Simulation summary

[r2SCAN meta-GGA] NbSi2 [P6222, hexagonal], vacancy-mediated bismuth diffusion, on Si's site, paired with a vacancy of Si (remark: this method missed its lab check): Q at fixed vacancy concentration = 0.38 eV
[r²SCAN+rVV10] Q³ α-cristobalite SiO2(101) surface (4.9 SiOH nm⁻²), band of the bend of OH bonded to Hf and Zr (mixed with the Zr-O stretch of OH bonded to Hf and Zr; the 3rd highest in wavenumber of 3 such; one mode per cell) at the reacting site after the step Zr-O-H* + HfCl4 → Zr-O-HfCl3* + HCl (earlier: ZrCl4 binds at O-H and loses Cl as HCl, then H2O replaces the grafted group's Cl with OH, releasing HCl (three times)), 1.6 nm² cell (remark: the product may have lower forms): weight of the assigned motion in the band = 53 %
[PBEsol on HSE06 geometries] rutile SnO2 [P42/mnm], Ag on Sn's site, charge 0, spin 1/2, about C2h symmetry, nucleus: O with 1 Ag at 2.03 Å and 2 Sn at 2.07 to 2.09 Å, 2.03 Å from the atom with the most spin, mean of 2 alike: isotropic hyperfine parameter a for ¹⁷O = -13.2 MHz, uniaxial hyperfine constant b of the oxygen-17 nucleus (A∥ = a + 2b) = -5.75 MHz, ¹⁷O quadrupole coupling constant = 9.08 MHz, atomic spin population (Voronoi partitioning) = 0.033 electrons
[r2SCAN meta-GGA] MgO [Fm-3m], Tc on Mg's site, charge -1 (remark: such values missed their lab check): initial-state O 1s core-level shift (CLS) in binding energy vs. pristine bulk, mean over 6 atoms 2.2 Å from the defect centre = -0.43 eV
[r2SCAN meta-GGA] additional rhodium atom in the amorphous AlN matrix, charge 0, mean over cells' lowest sites (remark: a learned potential made the glass): q_Bader(Rh) = -0.68 e, N↑ − N↓ = 1 μB
[LAK on r²SCAN geometries] amorphous In-Ga-Zn-O (In:Ga:Zn = 4:1:1), O atom (bonded to 3 In; 3.85 Å from the defect) at interstitial H (charge +1; as a hydroxyl; nearest metals Zn at 2.4 Å, Zn at 2.5 Å, In at 2.6 Å, Ga at 2.6 Å and Ga at 2.8 Å) (remark: such values missed their lab check; a learned potential made the glass): ¹⁷O quadrupole coupling constant (C_Q) = 4.55 MHz
[LC-ωPBE-D3(BJ)/SMD//B3LYP-D4] HF-induced splitting of In(OH)2(H2O)-NHIn(OH)2(H2O) (InN model cluster) at its In–N bond under aqueous conditions, 3 further explicit waters, etchant at 1 mol/L, a path on which the metal first binds the new group (remark: this method missed its lab check; includes the metal's uptake of water; the metal may hold too few waters; forms with a further bridge, which can be much lower, were left out): relative Gibbs energy of the pre-reactive complex (25 °C, separated reactants as zero) = -57.8 kJ mol⁻¹, ΔG(TS2, In–N cleavage + H transfer) vs. separated reactants at 25 °C = -3.0 kJ mol⁻¹, ΔG_PC relative to isolated reactants (T = 25 °C) = -77.4 kJ mol⁻¹
[r²SCAN with semicore states] amorphous In-Ga-Zn oxide (In:Ga:Zn = 2:3:1), In atom (bonded to 6 O at 2.08 to 2.54 Å), defect-free, quenched sample 7 (remark: such values missed their lab check, which had only other elements; a learned potential made the glass): ¹¹⁵In nuclear quadrupole coupling constant (C_Q) = 316 MHz